Computed values

| Crystal | Symmetry | Functional | Result |
|---|---|---|---|
| Bi3AlO6 | R3 | DFT-PBE | calculated density 8.499 g cm⁻³; mean nearest-neighbor separation 2.075 angstrom; cell parameter a 5.827 angstrom; c 14.95 angstrom; average nearest-neighbor distance at the 6-coordinate Bi site 2.420 angstrom |
| InGaTe2 | R3m | PBE+D3(BJ) | calculated density 5.690 g cm⁻³; mean nearest-neighbor separation 2.690 angstrom; cell parameter a 4.186 angstrom; c 25.37 angstrom; average nearest-neighbor distance at the 3-coordinate Te site 2.769 angstrom |